Computed values

r2SCAN gives Mg4In15Sn (P4/mmm) a Sn 5p PDOS per atom integrated over occupied states of 2.2 and a normalized first moment of the occupied Sn 5p projected density of states about EF of -3.21 eV.

r2SCAN predicts that mottramite (lead copper vanadate hydroxide) has an energy offset ΔE to the next same-spin valence band of 0.00 eV.